Calculations on Si3Ge2Sn [No. 156] with SevenNet-0 (machine-learned potential) yield a volume of 23.5 Å³ per atom.
With PET-OMAD-S (machine-learned potential), we obtain for ordered Mg0.25Zn0.75O [No. 121] (under biaxial strain of -0.75% in the (001) plane) a volume of 11.8 Å³ per atom.
Calculations on ordered Ge0.5Si0.5O2 [No. 65] (under biaxial strain of +1.5% in the (001) plane) with rigid-ion Morse (force field) yield a volume of 9.0 Å³ per atom.
Calculations on FeCoNi [No. 107] with GGA-PBE yield a volume of 11.2 Å³ per atom.
Calculations on Ga4PAs3 [Amm2] with GFN1-xTB (tight binding) yield a volume of 23.6 Å³ per atom.
With optB88-vdW, we obtain for cubic SrHfO3 [No. 221] a volume of 13.9 Å³ per atom.
Calculations on TiV3O8 [No. 25] with SevenNet-0 (machine-learned potential) yield a volume of 10.5 Å³ per atom.
With GGA-PBEsol, we obtain for L12 NbRu3 [No. 221] a volume of 14.3 Å³ per atom.